crystal & case & functional & remark & intrinsic switching field from the maximum slope of the energy path, forward [MV/cm] & ideal coercive field from the steepest point of the switching energy profile, backward [MV/cm] \\
\hline
polar orthorhombic (Pca21) HfO2 with Y on 3.12% of the cation sites and P on 3.12% of the cation sites & stress-free, single Hf30YPO64 special quasirandom structure, collective polarization reversal through the Pbcm intermediate with oxygen crossing the cation planes & DFT (r2SCAN) & the same calculation in r2SCAN+rVV10 missed its lab check; real films switch at far lower fields & 35.6 & 39.5 \\
polar orthorhombic (Pca21) HfO2 with Y on 12.5% of the cation sites, Ti on 6.25% of the cation sites and compensating vacancies on 3.12% of the O sites & stress-free, one quasi-random Hf26Y4Ti2O62 cell, uniform polarization reversal with the polar and spacer layers swapping roles & DFT (r2SCAN) & the same calculation in r2SCAN+rVV10 missed its lab check; the polar phase is strongly distorted; real films switch at far lower fields & 18.5 & 4.7 \\
Mg/Ge co-substituted wurtzite AlN with cation-site fractions of 16.7% Mg and 16.7% Ge & 0 GPa, one Al32Mg8Ge8N48 quasirandom supercell, spatially uniform +P to −P switching through P6_3/mmc & DFT (r2SCAN) & the same calculation in r2SCAN+rVV10 missed its lab check; real films switch at far lower fields & 34.3 & 33.5 \\
polar orthorhombic (Pca21) ZrO2 with Y on 3.12% of the cation sites and H on 1.56% of the anion sites & stress-free, one quasi-random Zr31YO63H cell, uniform polarization reversal through the tetragonal structure & DFT (PBEsol) & the same calculation in r2SCAN+rVV10 missed its lab check; real films switch at far lower fields & 9.6 & 9.2 \\
polar orthorhombic (Pca21) ZrO2 with La on 6.25% of the cation sites and Ta on 6.25% of the cation sites & uniform switching through the tetragonal structure, (001) film, ε_biax = +2%, one quasirandom Zr28La2Ta2O64 cell & r2SCAN+rVV10 & this method missed its lab check; probably an upper bound; the tetragonal structure is distorted; real films switch at far lower fields & 25.1 & 26.7 \\
polar orthorhombic (Pca21) ZrO2 with Sc on 12.5% of the cation sites and Mo on 6.25% of the cation sites & stress-free, single Zr26Sc4Mo2O64 special quasirandom structure, collective polarization reversal through the Pbcm intermediate with oxygen crossing the cation planes & DFT (PBEsol) & the same calculation in r2SCAN+rVV10 missed its lab check; real films switch at far lower fields & 15.2 & 15.3 \\
polar Pca2₁ Hf0.75Zr0.25O2 containing Gd on 12.5% of cation sites together with compensating O-site vacancies on 3.12% of O sites & zero stress, single Hf21Zr7Gd4O62 SQS cell, homogeneous polarization switching with polar and spacer layers interchanged & DFT (LDA) & the same calculation in r2SCAN+rVV10 missed its lab check; includes an atom's hop to another site; real films switch at far lower fields & 11.6 & 2.7 \\
polar orthorhombic (Pca21) Hf0.5Zr0.5O2 with Al on 6.25% of the cation sites and compensating vacancies on 1.56% of the O sites & (001) film at +1% biaxial strain, one quasi-random Hf15Zr15Al2O63 cell, uniform polarization reversal with oxygen crossing the cation planes, through Pbcm & DFT (r2SCAN) & the same calculation in r2SCAN+rVV10 missed its lab check; real films switch at far lower fields & 19.0 & 16.3 \\
wurtzite AlN with C on 4.17% of the anion sites and O on 4.17% of the anion sites & stress-free, Al48C2N44O2 cell, uniform polarization reversal through the layered hexagonal structure & DFT (PBEsol) & the same calculation in r2SCAN+rVV10 missed its lab check; real films switch at far lower fields & 23.9 & 23.9 \\
Zn/Ti co-substituted wurtzite AlN with cation-site fractions of 16.7% Zn and 16.7% Ti & +1% biaxially strained (0001) film, disorder represented by a single Al32Zn8Ti8N48 SQS, concerted polarization flip through the flat-layered hexagonal structure & DFT (r2SCAN) & the same calculation in r2SCAN+rVV10 missed its lab check; real films switch at far lower fields & 25.0 & 24.1 \\
polar orthorhombic (Pca21) Hf0.5Zr0.5O2 with Ba on 6.25% of the cation sites and W on 6.25% of the cation sites & no applied stress, one quasirandom Hf14Zr14Ba2W2O64 supercell, single-domain homogeneous reversal by way of the T phase (P4_2/nmc) & DFT (LDA) & the same calculation in r2SCAN+rVV10 missed its lab check; the tetragonal structure is distorted; real films switch at far lower fields & 10.0 & 12.0 \\
Ca-doped wurtzite Zn0.67Mg0.33O with Ca on 8.33% of cation sites & 0 GPa, one Zn28Mg16Ca4O48 quasirandom supercell, spatially uniform +P to −P switching through P6_3/mmc & DFT (PBEsol) & the same calculation in r2SCAN+rVV10 missed its lab check; real films switch at far lower fields & 10.1 & 10.6 \\
Be/Ti co-substituted wurtzite GaN with cation-site fractions of 4.17% Be and 4.17% Ti & 0 GPa, one Ga44Be2Ti2N48 quasirandom supercell, spatially uniform +P to −P switching through P6_3/mmc & DFT (PBEsol) & the same calculation in r2SCAN+rVV10 missed its lab check; real films switch at far lower fields & 34.5 & 33.7 \\
polar orthorhombic (Pca21) Hf0.5Zr0.5O2 with Sn on 6.25% of the cation sites & (001) layer under equibiaxial strain of 0%, one Hf15Zr15Sn2O64 special quasi-random cell, domain-wall-free switching with interchange of spacer and polar sublayers & DFT (PBEsol) & the same calculation in r2SCAN+rVV10 missed its lab check; real films switch at far lower fields & 13.2 & 12.7 \\
polar Pca2₁ ZrO2 containing Tm on 6.25% of cation sites together with compensating O-site vacancies on 1.56% of O sites & no applied stress, one quasirandom Zr30Tm2O63 supercell, single-domain homogeneous reversal by way of the T phase (P4_2/nmc) & DFT (LDA) & the same calculation in r2SCAN+rVV10 missed its lab check; real films switch at far lower fields & 8.7 & 8.2 \\
polar orthorhombic (Pca21) HfO2 with Ho on 12.5% of the cation sites and compensating vacancies on 3.12% of the O sites & stress-free, one quasi-random Hf28Ho4O62 cell, uniform polarization reversal through the tetragonal structure & DFT (r2SCAN) & the same calculation in r2SCAN+rVV10 missed its lab check; real films switch at far lower fields & 10.4 & 3.1 \\
polar orthorhombic Hf0.5Zr0.5O2 (No. 29) with 1.56% of the anions replaced by C and 1.56% of the O sites vacant to balance charge & no applied stress, one quasirandom Hf16Zr16CO62 supercell, single-domain homogeneous reversal by way of the T phase (P4_2/nmc) & DFT (LDA) & the same calculation in r2SCAN+rVV10 missed its lab check; real films switch at far lower fields & 9.3 & 8.1 \\
polar orthorhombic (Pca21) ZrO2 with La on 6.25% of the cation sites and Nb on 6.25% of the cation sites & (001) film at 0% biaxial strain, one quasi-random Zr28La2Nb2O64 cell, uniform polarization reversal through the tetragonal structure & r2SCAN+rVV10 & this method missed its lab check; real films switch at far lower fields & 7.0 & 6.9 \\
polar Pca2₁ Hf0.5Zr0.5O2 with cation-site La and anion-site H fractions of 3.12% and 1.56% respectively & no applied stress, one quasirandom Zr16Hf15LaO63H supercell, single-domain homogeneous reversal by way of the T phase (P4_2/nmc) & DFT (r2SCAN) & the same calculation in r2SCAN+rVV10 missed its lab check; real films switch at far lower fields & 13.3 & 12.3 \\
polar orthorhombic (Pca21) Hf0.5Zr0.5O2 with uncompensated vacancies on 1.56% of the O sites & (111) film at +2% biaxial strain, one quasi-random Hf16Zr16O63 cell, uniform polarization reversal with the polar and spacer layers swapping roles & DFT (PBEsol) & the same calculation in r2SCAN+rVV10 missed its lab check; another path to the same state is lower; real films switch at far lower fields & 14.3 & 15.9 \\
polar Pca2₁ Hf0.5Zr0.5O2 with cation-site Sc and anion-site Cl fractions of 6.25% and 3.12% respectively & stress-free, single Hf15Zr15Sc2O62Cl2 special quasirandom structure, collective polarization reversal through the Pbcm intermediate with oxygen crossing the cation planes & DFT (LDA) & the same calculation in r2SCAN+rVV10 missed its lab check; real films switch at far lower fields & 14.9 & 14.3 \\
polar orthorhombic (Pca21) HfO2 with Al on 3.12% of the cation sites, Y on 3.12% of the cation sites and compensating vacancies on 1.56% of the O sites & stress-free, one quasi-random Hf30AlYO63 cell, uniform polarization reversal through the tetragonal structure & DFT (LDA) & the same calculation in r2SCAN+rVV10 missed its lab check; the tetragonal structure is distorted; real films switch at far lower fields & 19.0 & 16.2 \\
Be/Sn co-substituted wurtzite GaN with cation-site fractions of 4.17% Be and 4.17% Sn & 0 GPa, one Ga44Be2Sn2N48 quasirandom supercell, spatially uniform +P to −P switching through P6_3/mmc & DFT (r2SCAN) & the same calculation in r2SCAN+rVV10 missed its lab check; real films switch at far lower fields & 36.0 & 35.8 \\
polar Pca2₁ orthorhombic ZrO2 & (011) film, biaxial strain ε = -2%, uniform switching, oxygen passing through the cation planes via the Pbcm structure & DFT (LDA) & the same calculation in r2SCAN+rVV10 missed its lab check; real films switch at far lower fields & 14.2 & 14.2 \\
polar Pca2₁ Hf0.5Zr0.5O2 containing Zn on 3.12% of cation sites together with compensating O-site vacancies on 1.56% of O sites & uniform switching through the tetragonal structure, (111) film, ε_biax = 0%, one quasirandom Zr16Hf15ZnO63 cell & r2SCAN+rVV10 & this method missed its lab check; real films switch at far lower fields & 11.2 & 10.8 \\
polar orthorhombic (Pca21) Hf0.5Zr0.5O2 with Ce on 6.25% of the cation sites & ε = +3% (biaxial), (001) film, Hf15Zr15Ce2O64 SQS supercell, uniform P reversal, oxygen moving across the cation planes via a Pbcm structure & r2SCAN+rVV10 & this method missed its lab check; real films switch at far lower fields & 14.4 & 14.4 \\
polar Pca2₁ Hf0.5Zr0.5O2 containing Be on 3.12% of cation sites together with compensating O-site vacancies on 1.56% of O sites & (111) layer under equibiaxial strain of 0%, one Zr16Hf15BeO63 special quasi-random cell, domain-wall-free switching with interchange of spacer and polar sublayers & DFT (LDA) & the same calculation in r2SCAN+rVV10 missed its lab check; real films switch at far lower fields & 10.7 & 10.4 \\
polar orthorhombic (Pca21) HfO2 with Al on 6.25% of the cation sites and Ta on 6.25% of the cation sites & (001) layer under equibiaxial strain of 0%, one Hf28Al2Ta2O64 special quasi-random cell, domain-wall-free switching with interchange of spacer and polar sublayers & r2SCAN+rVV10 & this method missed its lab check; real films switch at far lower fields & 20.7 & 18.7 \\
polar orthorhombic (Pca21) HfO2 with La on 6.25% of the cation sites and Ta on 6.25% of the cation sites & (001) film at -2% biaxial strain, one quasi-random Hf28La2Ta2O64 cell, uniform polarization reversal through the tetragonal structure & DFT (PBEsol) & the same calculation in r2SCAN+rVV10 missed its lab check; real films switch at far lower fields & 14.9 & 14.8 \\
wurtzite AlN with In on 8.33% of the cation sites and Y on 8.33% of the cation sites & stress-free, one quasi-random Al40In4Y4N48 cell, uniform polarization reversal through the layered hexagonal structure & DFT (r2SCAN) & the same calculation in r2SCAN+rVV10 missed its lab check; real films switch at far lower fields & 32.6 & 31.2 \\
polar orthorhombic (Pca21) ZrO2 with uncompensated vacancies on 1.56% of the O sites & (111) film at +2% biaxial strain, Zr32O63 cell, uniform polarization reversal with the polar and spacer layers swapping roles & DFT (PBEsol) & the same calculation in r2SCAN+rVV10 missed its lab check; real films switch at far lower fields & 8.1 & 6.6 \\
vacancy-compensated Na-doped wurtzite ZnO (Na on 4.17% of cation sites, vacancies on 2.08% of O sites) & 0 GPa, one Zn46Na2O47 quasirandom supercell, spatially uniform +P to −P switching through P6_3/mmc & DFT (PBEsol) & the same calculation in r2SCAN+rVV10 missed its lab check; real films switch at far lower fields & 17.4 & 18.3 \\